formula	case	method	remark	number of lost slab bonds between the atoms that remain, after relaxing	number of new bonds in the slab between the atoms that remain, after relaxing
chlorinated monoclinic HfO2(-111) with 2.3 terminal and 6.9 bridging Cl per nm²	one impact of a neutral 50 eV Ar atom, 0° incidence, line of flight 0.48 Å from Cl located 1.1 Å above the top and 1.72 Å from Hf located 0.6 Å under the top, surface temperature 0 K	r2SCAN molecular dynamics	not checked against measurements; one trajectory, not a mean	4	4